Computed values

The adsorbed product of the step Mo(CO)6 → Mo(CO)5* + CO on hydroxylated monoclinic HfO2(-111) surface (2.3 terminal OH/nm², 2.3 bridging OH/nm²) (adsorbed at a surface density of 0.76 × 10¹⁴ per cm²) was studied in r2SCAN on r2SCAN+rVV10 geometries (remark: the product may have lower forms), where its ΔVL on adsorption with respect to the adsorbate-free substrate equals 0.42 eV.